Calculated properties

At the BEEF-vdW level, CdHg5 (space group P-62m) shows a volume per atom of 35.3 Å³ per atom.